DFT results

Calculations on Hf(OiPr)4 adsorbed on amorphous SiO2 with 2.1 OSiMe3 and 2.1 OH per nm² (molecular adsorption, coverage 0.69 nm⁻²) with ωB97M-V//r2SCAN+rVV10 (remark: not checked against measurements; one small patch, and a learned potential made the glass; counts from the monomer, though the vapour can be largely dimers; the surface is metastable, as it has a lower form; at best metastable, as a reacted form is lower in r2SCAN+rVV10) yield an adsorption energy (negative if bound) of -1.32 eV.